Calculated properties

Ag2AlGaSSe3 in P1; PET-OMat-S (machine-learned potential); shear modulus (Hill average): 18.01 GPa; Young's modulus (Hill average): 48.49 GPa; highest zone-centre vibration of the computed cell: 389.9 cm⁻¹; energy of mixing from Ag2Al2SSe3 and Ag2Ga2SSe3 in the C2 structure: 1.240 meV/atom; Poisson's ratio (Hill average): 0.346; longitudinal speed of sound in a polycrystal: 3.942 km/s
tetragonal Fe1 Pd3 in I4/mmm; PET-OMat-S (machine-learned potential); shear modulus (Hill average): 57.87 GPa; Young's modulus (Hill average): 152.3 GPa; elastic constant C11: 173.1 GPa; elastic constant C12: 122.7 GPa; elastic constant C13: 115.8 GPa; elastic constant C33: 188.9 GPa
rhombohedral As2 K4 Pd1 in R-3m; PET-OMAD-S (machine-learned potential); shear modulus (Hill average): 6.17 GPa; Young's modulus (Hill average): 16.46 GPa; elastic constant C11: 25.98 GPa; elastic constant C12: 12.71 GPa; elastic constant C13: 9.80 GPa; elastic constant C33: 32.33 GPa
monoclinic ordered Al1.5Ga0.5Se3 in Cm; PET-MAD-S 1.6 (machine-learned potential); shear modulus (Hill average): 18.21 GPa; Young's modulus (Hill average): 45.03 GPa; highest zone-centre vibration of the computed cell: 444.0 cm⁻¹; energy of mixing from Ga2Se3 and Al2Se3 in the I41md structure: 0.585 meV/atom; Poisson's ratio (Hill average): 0.237; longitudinal speed of sound in a polycrystal: 3.765 km/s